- AuPdZnZr (F-43m): DFT (r2SCAN) PDOS(E<sub>F</sub>) of zirconium 4d orbitals per eV per atom of Zr 1.29, PDOS(E<sub>F</sub>) of palladium 4d orbitals per eV per atom of Pd 0.30, PDOS(E<sub>F</sub>) of gold 5d orbitals per eV per atom of Au 0.14, PDOS(E<sub>F</sub>) of zinc 3d orbitals per eV per atom of Zn 0.007
- CaMg2BiP (P3m1): r2SCAN+rVV10 energy offset between the first and second valence bands 0.00 eV
- CrI<sub>6</sub>Ir (C2): r2SCAN+U+rVV10 mean atomic spin moment of chromium including its induced spin density 3 Bohr magnetons
- BaCd2S3 (Cmc21): DFT (r2SCAN) r2SCAN gap without SOC 2.16 eV